Crystal & Case & Theory & Remark & Mean N-Ti bond length to the surface [angstrom] & Mean C-Ti bond length to the surface [angstrom] & Average total Bader charge of the largest chemisorbed fragment of a molecule [e] & Change in the cell's dipole moment from the uninhibited surface (positive if its positive end points outward) [e Å] \\
\hline
bare TiN(100) & inhibitor layer of aniline (bound by aniline → C6H6N* + ½ H2), 1.78 nm² cell, 0.6 molecules per nm² & r2SCAN+rVV10 & its electronic state is in doubt & 2.09 & 2.66 & -0.68 & -0.28 \\